Calculated properties

Measurements on unstrained Na4SnS4 (tetragonal, P-421c) find a = 7.837, c = 6.95 Å (X-ray diffraction) and a density of 2.64 g/cm³ (directly measured).
Task: estimate the GGA-PBE result for Na4SnS4 in P-421c (-1% uniaxial strain along [110]).
Answer: unit-cell parameter a 7.905 Å, lattice parameter c 7.013 Å, ρ 2.568 g/cm³, mean NN distance 2.600 Å, shortest S–neighbor distance in the first coordination shell 2.428 Å and maximum distance from S to its first-shell neighbors 2.428 Å

Task: estimate the GGA-PBE result for Sc₂CoGa₈ in P4/mmm.
Answer: enthalpy of formation -0.46 eV atom⁻¹